1. (101)-oriented tetragonal pentatantalum trisilicide surface: DFT-r2SCAN work function 4.14 eV
2. MgIn2S4 (Imma): DD-RSH-CAM with spin-orbit coupling computed electronic band gap 2.39 eV
3. barium orthoarsenate (Ba3(AsO4)2) (R-3m, no. 166): r2SCAN+rVV10 rigidity modulus 40 GPa, modulus of elasticity 103 GPa
4. ordered ZnTe0.25Se0.75 (R3m), B substituting for Zn: a hydrogen-like model (on r2SCAN+rVV10's band mass) (remark: a hydrogen-like estimate) HSE06 donor ionization energy 0.02 eV, HSE06-calculated depth ΔE of the deepest defect level from the closer of Ec and Ev 0.02 eV
5. (041)-oriented Al10Ge2O19 surface (Cmc2_1, no. 36): DFT-r2SCAN (remark: may be polar) surface energy 1.59 J m⁻²
6. (101)-oriented ZrIn surface (P4/mmm, no. 123): RPBE E_ads(H) from RPBE -0.59 eV, adsorption energy of OH calculated with the RPBE functional -1.40 eV, RPBE ΔΔE_ads (H − OH) 0.82 eV
7. Sc3CuGa2 (P-3m1, no. 164): r2SCAN+rVV10 formation energy -0.55 eV/atom
8. (102)-oriented PbCu3S4 surface (I-42m, no. 121), slab: large: RPBE E_ads(O) from RPBE 1.67 eV
9. SiO2 (Pm-3m), V on Si's site: the study of a defect in HSE06 (with r2SCAN's lattice and size correction) HSE06 donor ionization energy 5.05 eV, HSE06 acceptor ionisation energy of the defect, measured from the top of the valence band 5.02 eV, HSE06-calculated depth ΔE of the deepest defect level from the closer of Ec and Ev 2.33 eV
10. Ca3UN4 (I4/mmm, no. 139): DFT-HSE06 formation energy -1.39 eV/atom
11. Ba3LaIn4 (P4/mmm): DFT-r2SCAN rigidity modulus 17 GPa, modulus of elasticity 42 GPa
12. zinc metagermanate (ZnGeO3) (C2/c, no. 15), face: (1 0 0): DFT-r2SCAN surface energy of the most stable (100) termination 1.21 J m⁻²
13. Pd15MoSe32 (P-1): DFT-r2SCAN computed electronic band gap 0.00 eV
14. ZnV2O6 (C2/c): r2SCAN+U mass per unit volume 3.63 g cm⁻³, energy above the convex hull of competing phases 1 meV per atom; vs expt.: ZnV2O6 (C2): density 4.38 g/cm³ (single crystal, X-ray density)
15. HgSb2 (P-3m1), (01-11) surface: r2SCAN+rVV10 (remark: perhaps lowered by a distortion) surface energy 0.43 J m⁻²
16. Hf2ZrGe2 (P4/mbm), (211) surface: RPBE E_ads(H) from RPBE -1.06 eV
17. TiSn2O4 (P42/mbc), (110) surface: HSE06, as a correction to r2SCAN+rVV10 HSE06 ionisation potential (IP) 4.87 eV, hybrid-functional (HSE06) electron affinity at the most stable facet 2.95 eV
18. Co2ZnGe (Fm-3m, no. 225): DFT-r2SCAN rigidity modulus 85 GPa, modulus of elasticity 221 GPa
19. Nb3AlC2 (P6_3/mmc, no. 194): DFT-r2SCAN elongation of the equilibrium crystal habit 1.19, Wulff shape flatness 1, Wulff area ratio A_{hkl}/A_total for the dominant form 41.8 %, ⟨γ⟩_Wulff 2.33 J m⁻², E_form (5 nm NP) -0.388 eV/atom, sphericity Ψ of the equilibrium particle shape 0.93
20. Sc3Mn2Ga6 (Pnma), (011) surface: DFT-r2SCAN (remark: on the Sc side of (011), with the saddle 0.44 eV below the gas) dissociative adsorption barrier of gas-phase NH3 (r2SCAN) 0.00 eV
21. (001)-oriented VNi surface (I4_1/amd, no. 141): DFT-r2SCAN work function 4.09 eV
22. FeAlTiO5 (C2/m, no. 12), ion: Cu, by: interstitial, directions: 1: a search for hops corrected in HSE06 (with a learned potential, which alone relaxed some or all structures) HSE06 diffusion barrier for interstitial copper along the most favourable path 1.708 eV
23. stannite-type Cu2FeGeSe4: DFT-r2SCAN maximum local moment m_max 3.28 μ_B, saturation magnetization 0.00 T, min(E_non-FM) − EFM -19 meV per magnetic atom
24. (110)-oriented In2GeTe surface (I-42d, no. 122): r2SCAN+rVV10 surface energy 0.56 J m⁻²
25. InSbSe (Pm, no. 6): r2SCAN+rVV10 energy cost of exfoliation per unit area (ΔE_exf) 15.9 meV/Å², monolayer ionization potential 5.703 eV, net sheet magnetisation of a free-standing layer 0 μB per nm², computed ΔE (lowest direct gap − fundamental gap, free-standing 1L) 0.22 eV, computed band gap shift of the free-standing single layer relative to the bulk 0.70 eV
26. (21-31)-oriented YCo3Ni2 surface (P6/mmm, no. 191): DFT-r2SCAN work function 3.94 eV
27. BeAl2SiN4 (I-42m, no. 121), neutral missing Si atom (V(Si)): DFT-r2SCAN net moment change per monovacancy (ΔM_vac) 0.00 μ_B
28. Zn4Cr3P8O28Te (P1, no. 1): r2SCAN+U bulk modulus B 59 GPa
29. tricobalt phosphide (Co3P) (I-4, no. 82): DFT-r2SCAN formation energy -0.26 eV/atom
30. Ba3CoIr2O9 (P6_3/mmc, no. 194): DFT-r2SCAN V/N 13.5 Å³ per atom
31. BaSm2Se4 (Pnma, no. 62): r2SCAN+rVV10 formation energy -2.31 eV/atom
32. cadmium chloride hydroxide (Cd(OH)Cl) (P6_3mc, no. 186): the RPA on parting layers (on PBEsol's orbitals, with r2SCAN+rVV10's spacing and relaxation) RPA exfoliation energy 41.2 meV/Å²